First-principles data

Compound  Case  Functional  Remark  Layer 6 contribution to the VBM (layers counted from the bottom) [%]  Conduction band edge at M with respect to the vacuum level above the slab [eV]  Share of the CBM partial charge density in layer 1 from the bottom [%]  Share of the CBM partial charge density in layer 2 from the bottom [%]  Share of the CBM partial charge density in layer 3 from the bottom [%]  Share of the CBM partial charge density in layer 4 from the bottom [%]
6-layer stack of BN in Ab Ca Bc Ca Ab Bc stacking  anion positions in capital letters, lowest atomic plane first  rev-vdW-DF2 with spin-orbit coupling  not checked against measurements  0.00  -1.603  1  2  7  20